Task: estimate the r²SCAN+D3(BJ) result for an atomically thin sheet of trigonal Sn$_2$Se$_3$ (space group P$\bar{3}$m1) (1L nanosheet).
Answer: formation energy -0.4 eV per atom

Q: What does r²SCAN+D4 give for a neutral O interstitial in Rb4CuSi2O7 (space group P-1) (28-atom cell, from the pure elements) (remark: doubtful: it includes the strain energy of another functional's geometry)?
A: The E$_f$ is 0.8 eV.